First-principles data

Al2CrMoO6 [R3] by HSE06 -> calculated smallest direct band-gap energy Eg,dir 3.94 eV, density 5.21 g cm⁻³
tetragonal PtFe2 [I41/amd] by r2SCAN -> calculated E_gap 0.00 eV
orthorhombic Al3CuPt4 [Pbam] by PBE -> average volume per atom 14.6 Å³ per atom
rhombohedral Co2Ni2ZnO5 [R-3m] by r2SCAN+U -> formation energy -1.30 eV/atom